low-cristobalite SiO<sub>2</sub> (101) facet terminated by single silanols at 4.9/nm², C atom (bonded to 3 C and La; one of 3 alike) of intact adsorbed La(iPrCp)3, coverage 0.61 per nm² by HSE06 ΔSCF on r2SCAN+rVV10 geometries (remark: its lab check passed, but had no case like this; less sure, as electrons probably drifted into a level that the hole pulls down) -> BE(C 1s) relative to E<sub>vac</sub> of the surface prior to adsorption (single-line experimental calibration) 289.03 eV
hydroxyl-covered monoclinic HfO<sub>2</sub>(-111) with OH densities of 2.3 nm⁻² (terminal) and 2.3 nm⁻² (bridging), C atom (in C6H15HfN2; bonded to 3 H and N; one of 2 alike) of the adsorbed product of the step O-Hf(NEtMe)3* → O-Hf(NEtMe)(NMeCHMe)* + HNEtMe (earlier: Hf(NEtMe)4 binds at O-H and loses NEtMe as HNEtMe), coverage 0.76 per nm² by r2SCAN ΔSCF on r2SCAN+rVV10 geometries (remark: its lab check passed, but had no case like this; the product may have lower forms) -> BE(C 1s) relative to E<sub>vac</sub> of the surface prior to adsorption (single-line experimental calibration) 290.55 eV
clean (110) surface of RuAl, C atom (bonded to H, 2 C and Ru; one of 8 alike) of intact adsorbed RuCp2, coverage 1.00 per nm² by RPBE ΔSCF on r2SCAN+rVV10 geometries (remark: its lab check passed, but had no case like this; at best metastable, as a reacted form is lower; the hole is probably overscreened in this small cell; a charge-transfer final state, so the main line may lie higher) -> C 1s BE (vs. E<sub>F</sub>, one-point calibration to experiment) 285.28 eV
gaseous tricarbonyl(1,3-cyclohexadiene)ruthenium (Ru(chd)(CO)3), C atom (bonded to O and Ru; one of 3 alike), isolated molecule by r2SCAN ΔSCF on r2SCAN+rVV10 geometries (remark: its lab check passed, but lacked some of these elements) -> C 1s BE (vs. E<sub>vac</sub>, one-point calibration to experiment) 293.03 eV, ΔBE(C 1s) vs. gas-phase CH<sub>4</sub> (reference C bonded to 4 H) 2.19 eV, initial-state term of ΔE<sub>B</sub>(C 1s) relative to C attached to 4 H in CH<sub>4</sub> gas 3.75 eV, final-state effect on the C 1s core-electron binding energy shift from C bonded to 4 H in gaseous CH<sub>4</sub> -1.56 eV